Crystal  Functional  Remark  Result
one Re atom on free-standing monolayer 1T-SnS2 with one S vacancy in the upper face  rev-vdW-DF2 on r²SCAN+rVV10 geometries  the same calculation in r2SCAN+rVV10 missed its lab check  energy at the top of the pass-through barrier, relative to the atom far from the sheet -4.11 eV; energy at the top of the pass-through path measured from the adatom state on the pristine monolayer 1.41 eV
isolated silicon atom on freestanding graphene with a one-ring, six-atom nanopore whose 6 rim carbons are replaced by oxygen  r²SCAN+rVV10  r2SCAN+rVV10 missed the one such barrier measured; bonds of the sheet break open  ΔE from the free atom to the saddle point for through-sheet diffusion 0.00 eV; TS energy for passing through the layer relative to the pristine-layer adatom 0.57 eV
defect-free freestanding 1H-WS₂ monolayer with one H atom on it  RPBE-D3(0) on r²SCAN+rVV10 geometries  r2SCAN+rVV10 missed the one such barrier measured; bonds of the sheet break open; partly strain, at r2SCAN+rVV10's lattice constant  ΔE from the free atom to the saddle point for through-sheet diffusion 0.47 eV; energy relative to ½ H₂ at the transition state for passing through 2.75 eV
single Nb atom on freestanding pristine monolayer 1T-PtS₂  RPBE on r²SCAN+rVV10 geometries  the same calculation in r2SCAN+rVV10 missed its lab check  energy at the top of the pass-through barrier, relative to the atom far from the sheet -3.75 eV
one Na atom on unsupported 1H-MoS₂ monolayer at 4% biaxial tensile strain with a closest pair of S vacancies split between the two faces  r²SCAN+rVV10  this method missed its lab check; the highest hop lies on one face, not in the crossing  energy at the top of the pass-through barrier, relative to the atom far from the sheet 0.03 eV; energy change on moving one Na atom from the bulk to the transition state for crossing the sheet 1.16 eV; energy at the top of the pass-through path measured from the adatom state on the pristine monolayer 2.17 eV
one N atom on free-standing monolayer h-BN with a divacancy  HSE06-D3(BJ) on r²SCAN+rVV10 geometries  r2SCAN+rVV10 missed the one such barrier measured; bonds of the sheet break open; the top is no saddle, but the path's highest minimum; changing places with one of the sheet's atoms may be far easier; partly strain, at r2SCAN+rVV10's lattice constant  ΔE from the free atom to the saddle point for through-sheet diffusion -6.77 eV; energy relative to ½ N₂ at the transition state for passing through -1.90 eV; TS energy for passing through the layer relative to the pristine-layer adatom -6.57 eV